compound	case	theory	remark	result
β-Si3N4(0001) (6.0 NH2/nm², 6.0 NH/nm²)	Si atom (in C4H12NSi; bonded to 2 H and N, and to N of the surface) of the adsorbed product of the step N-H* + SiH2(NHtBu)2 → N-SiH2(NHtBu)* + tBuNH2, θ = 0.67 nm⁻²	r²SCAN+rVV10	the product may have lower forms	Si-H bond length (min) 1.49 Å; length of the longest silicon–hydrogen bond 1.50 Å; Si–N bond length 1.73 Å; adsorbate–surface Si–N bond length 1.70 Å; height along the surface normal, measured from the adsorbate-free slab's topmost heavy atom 1.6 Å
bare (010) surface of NiSi (space group Pnma, b < a and b < c)	Si atom (in SiH2; bonded to 2 H, and to 2 Si and Ni of the surface) of reacted SiH3 (split into SiH2 (on Ni and Si) and H (on Si)), θ = 0.89 nm⁻²	r²SCAN+rVV10	the thin slab distorts; the surface is metastable, as it has a lower form; other products may be lower	Si-H bond length (min) 1.49 Å; length of the longest silicon–hydrogen bond 1.60 Å; shortest bond length Si-Si (to the surface) 2.29 Å; longest bond length Si-Si (to the surface) 2.35 Å; adsorbate–surface Si–Ni bond length 2.52 Å; height along the surface normal, measured from the adsorbate-free slab's topmost heavy atom 1.5 Å
pristine (001) facet of C54-type TiSi2	Si atom (in SiH3; bonded to 3 H, and to Si and Ti of the surface) of reacted Si2H6 (split into 2 × SiH3 (on Si and Ti)), θ = 0.64 nm⁻²	r²SCAN+rVV10	the thin slab distorts; the surface is metastable, as it has a lower form; other products may be lower	Si-H bond length (min) 1.49 Å; length of the longest silicon–hydrogen bond 1.58 Å; bond length from adsorbate Si to surface Si 2.45 Å; adsorbate–surface Si–Ti bond length 2.59 Å; height along the surface normal, measured from the adsorbate-free slab's topmost heavy atom 2.2 Å
clean MgO(100)	Si atom (in H9NSi3; bonded to 4 H and N, and to O of the surface) of reacted trisilylamine (rearranged), θ = 0.71 nm⁻²	r²SCAN+rVV10	other products may be lower	Si-H bond length (min) 1.51 Å; length of the longest silicon–hydrogen bond 1.61 Å; Si–N bond length 1.97 Å; adsorbate–surface Si–O bond length 1.93 Å; height along the surface normal, measured from the adsorbate-free slab's topmost heavy atom 2.0 Å
bare Si(100) slab with p(2×2) dimer buckling	Si atom (bonded to 3 H and N) of intact adsorbed SiH3(NiPr2), θ = 0.85 nm⁻²	r²SCAN+rVV10	at best metastable, as a reacted form is lower	Si-H bond length (min) 1.47 Å; length of the longest silicon–hydrogen bond 1.61 Å; Si–N bond length 1.69 Å; height along the surface normal, measured from the adsorbate-free slab's topmost heavy atom 2.4 Å
pristine W(110)	Si atom (in H7NSi3; bonded to 2 H and N, and to 2 W of the surface; Si-N 1.83 Å, Si-surface W 2.51 to 2.70 Å) of reacted trisilylamine (split into H8NSi3 (on W) and H (on W)), θ = 0.88 nm⁻²	r²SCAN+rVV10	other products may be lower	Si-H bond length (min) 1.49 Å; length of the longest silicon–hydrogen bond 1.64 Å; height along the surface normal, measured from the adsorbate-free slab's topmost heavy atom 2.1 Å
ZrO2(-111) (monoclinic, clean surface)	Si atom (in ClH2Si; bonded to 2 H and Cl, and to O of the surface) of reacted SiH2Cl2 (split into ClH2Si (on O and Zr) and Cl (on Zr)), θ = 0.75 nm⁻²	r²SCAN+rVV10	other products may be lower	Si-H bond length (min) 1.47 Å; length of the longest silicon–hydrogen bond 1.48 Å; Si–Cl bond length 2.13 Å; adsorbate–surface Si–O bond length 1.62 Å; height along the surface normal, measured from the adsorbate-free slab's topmost heavy atom 1.6 Å
dried a-SiO2 with strained, exposed Si atoms and 1.4 free OH groups per nm²	Si atom (bonded to 3 H and N; one of 3 alike) of intact adsorbed trisilylamine, θ = 0.69 nm⁻²	r²SCAN+rVV10	one small patch, and a learned potential made the glass; the surface is metastable, as it has a lower form; at best metastable, as a reacted form is lower	Si-H bond length (min) 1.47 Å; length of the longest silicon–hydrogen bond 1.48 Å; Si–N bond length 1.82 Å; height along the surface normal, measured from the adsorbate-free slab's topmost heavy atom 0.3 Å
bare TiN(100)	Si atom (in H9NSi3; bonded to 3 H and N) of reacted trisilylamine (rearranged), coverage 0.86 per nm²	r²SCAN+rVV10	other products may be lower	Si-H bond length (min) 1.48 Å; length of the longest silicon–hydrogen bond 1.51 Å; Si–N bond length 1.73 Å; height along the surface normal, measured from the adsorbate-free slab's topmost heavy atom 3.0 Å
Si-terminated bare CoSi2(111) surface (outermost trilayer Si-Co-Si)	Si atom (bonded to 3 H and N; one of 3 alike) of intact adsorbed trisilylamine, θ = 0.91 nm⁻²	r²SCAN+rVV10	at best metastable, as a reacted form is lower	Si-H bond length (min) 1.47 Å; length of the longest silicon–hydrogen bond 1.49 Å; Si–N bond length 1.82 Å; height along the surface normal, measured from the adsorbate-free slab's topmost heavy atom 2.9 Å
clean NiAl(110)	Si atom (in SiH3; bonded to 3 H, and to 2 Ni of the surface) of reacted SiH3Cl (split into SiH3 (on Ni) and Cl (on Al and Ni)), θ = 1.08 nm⁻²	r²SCAN+rVV10	other products may be lower	Si-H bond length (min) 1.49 Å; length of the longest silicon–hydrogen bond 1.67 Å; length of the shortest bond from silicon to surface nickel 2.26 Å; max. Si-Ni bond length (adsorbate-substrate) 2.38 Å; height along the surface normal, measured from the adsorbate-free slab's topmost heavy atom 1.8 Å
pristine Cu(111)	Si atom (in ClH2Si; bonded to 2 H and Cl, and to 3 Cu of the surface) of reacted SiH3Cl (split into ClH2Si (on Cu) and H (on Cu)), θ = 1.14 nm⁻²	r²SCAN+rVV10	other products may be lower	Si-H bond length (min) 1.48 Å; length of the longest silicon–hydrogen bond 1.60 Å; Si–Cl bond length 2.12 Å; length of the shortest bond from silicon to surface copper 2.27 Å; max. Si-Cu bond length (adsorbate-substrate) 2.76 Å; height along the surface normal, measured from the adsorbate-free slab's topmost heavy atom 1.9 Å